When Hg_{Si} in low quartz (silica) (charge -2) is calculated with r²SCAN (remark: such values missed their lab check), the O 1s binding energy shift from the defect-free crystal in the initial-state approximation, for one atom 2.1 Å from the defect centre (lower value of 2 site types at this distance) is -3.37 eV, the initial-state chemical shift of the oxygen 1s binding energy, referenced to the perfect lattice, for the atom with the higher value of 2 distinct kinds lying 2.1 Å from the centre of the defect is -3.13 eV, the O 1s binding energy shift from the defect-free crystal in the initial-state approximation, for one atom 2.2 Å from the defect centre (lower value of 2 site types at this distance) is -3.93 eV, the initial-state chemical shift of the oxygen 1s binding energy, referenced to the perfect lattice, for the atom with the higher value of 2 distinct kinds lying 2.2 Å from the centre of the defect is -3.65 eV, the O 1s binding energy shift relative to defect-free bulk in the initial-state approximation (single atom 3.3 Å from the defect centre) is -1.32 eV and the initial-state O 1s core-level binding energy shift relative to the pristine crystal, averaged over 2 atoms at 3.4 Å from the defect center (lower value of 2 inequivalent site types at that distance) is -1.66 eV.